DFT results

Compound, Theory, Remark, "Heat of reaction, ΔH, at 298 K [kJ mol⁻¹]"
gas-phase reaction Co2(CO)8 → Co2(CO)7 + CO, ωB97M(2)//PBE0-D3(BJ), not checked against measurements; far from the other functionals; a ground state's spin is unsure, 217.9